Computed values

With DFT-LDA, we obtain for Ir8Te3S9 in P1 (remark: doubtful: it includes the strain energy of another functional's geometry) an energy of mixing ΔE$_{mix}$ (reference states: Ir$_2$S$_3$ and Ir$_2$Te$_3$, both in space group Pbcn) of 153.8 meV per atom.